Computed values

1. Mg5SrSe5S (Cm, #8): PET-OMAD-S (machine-learned potential) bulk modulus B 61 GPa
2. ordered Hf0.5Ti0.5MoN2 (C2/m, #12), neutral Hf monovacancy (V_Hf), cell size N_atoms = 32: DFT (r2SCAN) average outward movement of the atoms coordinating the defect site 0.098 Å, maximum host-atom displacement 0.196 Å
3. marcasite-type NiSe2 (Pnnm): SCAN+rVV10 electronic density of states near the Fermi level (within about 0.2 eV) 0.585 states/eV per atom
4. LiFeC2O6 (R-3), P substituting for O, 1 in 24: DD-PBE0 (remark: not the ground state) calculated energy gap between occupied and unoccupied states 0.965 eV, total magnetization of the cell 17 Bohr magnetons, max. atomic spin moment ms 4.175 Bohr magnetons